First-principles data

formula & symmetry & system & functional & lattice thermal conductivity (a) [W/(m K)] & lattice thermal conductivity (b) [W/(m K)] & lattice thermal conductivity (c) [W/(m K)] \\
\hline
monoclinic CuRb$_{3}$O$_{2}$ & P2$_{1}$/c & at 300 K & DFT (r2SCAN) & 0.76 & 0.73 & 0.69 \\